First-principles data

Crystal  Case  Functional  Remark  Result
polar o-ZrO$_{2}$ with 6.25% of the cations replaced by Co and 3.12% of the O sites left vacant as compensation  stress-free, one quasi-random Zr30Co2O62 cell  LDA  not checked against measurements  unit-cell edge length a 5.193 Å; b 5.009 Å; c-axis lattice constant 5.049 Å
Pca21-phase Hf$_{0.5}$Zr$_{0.5}$O$_{2}$ with Nb on 12.5% and vacancies on 3.12% of the cation sites, the vacancies compensating the dopant charge  stress-free, one quasi-random Zr14Hf13Nb4O64 cell  PBEsol  not checked against measurements  unit-cell edge length a 5.238 Å; b 5.007 Å; c-axis lattice constant 5.047 Å
perovskite-phase SrTiO$_{3}$ with Ca occupying 4 of the Sr sites in 8 formula units  one quasi-random cell, (001) film at +1% biaxial strain, space group Pm, pseudocubic axes a ≤ b  r²SCAN+rVV10  not checked against measurements; for one orientation of the dopants  unit-cell edge length a 3.906 Å; lattice constant b 3.906 Å; c lattice parameter 3.820 Å; formula-unit volume 58.28 Å3
Ga-doped layered hexagonal Al$_{0.67}$Sc$_{0.33}$N (16.7% of cation sites, layers held flat)  clamped to the wurtzite phase's (0001) plane at +3% biaxial strain, one quasi-random Al24Sc16Ga8N48 cell  r²SCAN  not checked against measurements  unit-cell edge length a 3.371 Å; c-axis lattice constant 4.442 Å